Simulation summary

initially adsorbate-free p(2×2) asymmetric-dimer Si(100) slab with F added at an areal density of 13.5 nm⁻², one impact of a neutral 75 eV Ar atom, incident along the surface normal, impact point 0.1 Å from the centre of the widest gap among the topmost atoms, path 1.44 Å from F at 0.5 Å below the top and 0.89 Å from Si at 3.5 Å below the top, substrate at 0 K, depths relative to the highest host atom, positive downward
functional: r2SCAN molecular dynamics
remark: one trajectory, not a mean
PE gain (t = 21.5 fs): 5.35 eV
PE gain (t = 25.1 fs): 8.16 eV
PE gain (t = 32 fs): 33.19 eV
PE gain (t = 49.4 fs): 23.98 eV
PE gain (t = 166.3 fs): 27.23 eV
PE gain (t = 343.3 fs): 17.09 eV

chlorinated monoclinic HfO₂(1̄11) with 2.3 terminal Cl per nm² and 6.9 bridging Cl per nm², one impact of a neutral 50 eV Ar atom, incident at 90° to the surface plane, undeflected path 0.48 Å from Cl and 1.72 Å from Hf, respectively 1.1 Å above and 0.6 Å below the highest host atom, depth positive below that atom, target temperature 0 K
functional: r2SCAN molecular dynamics
remark: one trajectory, not a mean
PE gain (t = 366.5 fs): 19.13 eV